Simulation summary

amorphous SiO2 with 4.1×10¹⁴ OH/cm², reaction O-[C3H9Si]* + MoCp2H2 → O-MoH(C5H5)2* + [C3H9Si]H (MoCp2H2 = bis(cyclopentadienyl)dihydridomolybdenum) at a full inhibitor layer of (dimethylamino)trimethylsilane (bound by SiMe3(NMe2) + H* → SiC3H9* + C2H7N; 2.8 per nm²), lateral cell area: 1.45 nm²
functional: rev-vdW-DF2//r2SCAN+rVV10
remark: not checked against measurements; a spectator ligand has slipped on or left its metal; one patch of a glass that a learned potential made; the slab has a lower form
transition-state energy (relative to the separated reactants): 3.13 eV
activation barrier (from the adsorbed state): 3.64 eV

polar orthorhombic (Pca21) Hf0.5Zr0.5O2 with Ti on 6.25% of the cation sites, clamped to the polar phase's (111) plane at +2% biaxial strain, in its own lowest orientation, one quasi-random Hf15Zr15Ti2O64 cell
functional: r2SCAN
remark: not checked against measurements
energy relative to the polar Pca21 film: 0.0 meV per formula unit

Si(111), with one CH3 on each top Si atom, etch step (*Si)3Si(CH3) + H2O(g) → (*Si)3Si(OH) + CH4(g) (H2O replacing CH3), lateral cell area of 1.15 nm²
functional: r2SCAN+rVV10
remark: not checked against measurements
adsorption energy before reaction (negative if bound): -0.12 eV
reaction energy (from the separated reactants to the separated products): -0.95 eV
reaction energy (from the separated reactants to the adsorbed products, before desorption): -1.07 eV
desorption energy of the gaseous product: 0.13 eV

amorphous multicomponent oxide with In, Ga and Zn cations in a mole ratio of 4:1:1, In atom (neighbours O at 2.07, 2.08, 2.15 and 2.18 Å; nearest metal In at 3.16 Å; 1.89 Å from the defect) with the most spin in its sphere at an O vacancy holding one H (charge 0; as H on metal; the missing O was bonded to 3 In and 1 Ga; nearest metals In at 1.8 Å, In at 1.9 Å, In at 2.5 Å, In at 3.3 Å and In at 3.4 Å)
functional: HSE06 on r2SCAN geometries
remark: a learned potential made the glass; it may ionize in a larger cell; this form is never the stable one in HSE06
net s spin on the atom (in its PAW sphere): 0.066 electrons
net p spin on the atom (in its PAW sphere): 0.049 electrons
net d spin on the atom (in its PAW sphere): 0.012 electrons

LaNiO3/t-PbZr0.5Ti0.5O3 (P4mm)/LaNiO3 (001) junction with NiO2-terminated electrodes at zero bias (short circuit), 17 cation planes thick, ending in PbO, ordered alloy, cubic perovskite LaNiO3 strained to fit the film, abrupt single-domain model, planes counted from the interface that the polarization points away from
functional: r2SCAN+rVV10
remark: not checked against measurements; the electrode is strained by up to 5.1%
mean cation Bader charge in cation plane 1: 1.46 e
mean cation Bader charge in cation plane 2: 2.46 e
mean cation Bader charge in cation plane 3: 1.41 e
mean cation Bader charge in cation plane 4: 2.47 e
mean cation Bader charge in cation plane 5: 1.40 e
mean cation Bader charge in cation plane 6: 2.46 e

amorphous multicomponent oxide with In, Ga and Zn cations in a mole ratio of 3:1:1, Ga atom (bonded to 5 O; 3.71 Å from the defect) at an O vacancy holding two H (charge +2; as one H on metal and a hydroxyl; the missing O was bonded to 3 In; nearest metals In at 1.8 Å, In at 2.5 Å, In at 2.7 Å, Zn at 3.3 Å and In at 3.5 Å)
functional: LAK on r2SCAN geometries
remark: such values missed their lab check; a learned potential made the glass
quadrupole coupling C_Q of ⁷¹Ga: 12.5 MHz

Mo interstitial in hydrogenated amorphous silicon carbonitride (a-SiCN:H, 39 at.% H), q = +2, midgap Fermi level, mean over the most stable site in each supercell
functional: r2SCAN
remark: not checked against measurements; the glass is a bond-switching model; the glass settled further in some cells
solution energy (against bulk Mo): 5.26 eV
solution energy (against a free Mo atom): -0.36 eV

SiCl2N(CH3)2(ads) → SiClN(CH3)2(ads) + Cl(ads) on Si-terminated TaSi2(10-12)
functional: optB88-vdW//rev-vdW-DF2
remark: the same calculation in rev-vdW-DF2 missed its lab check; the barrier may be far too high, as the path may not begin at the reactant's lowest pose
activation barrier from the adsorbed reactant: 0.71 eV